{"formula": "BH2 on acac-precovered Rh(211) (1.7 acac/nm²)", "case": "1.78 nm² cell, acac: acetylacetonate", "xc": "RPBE//rev-vdW-DF2", "remark": "the same calculation in rev-vdW-DF2 missed its lab check on clean surfaces; an adsorbed state may be short-lived; the clean surface's cell may differ in width", "E_ads − E_ads(clean surface), positive if weaker [eV]": 0.11}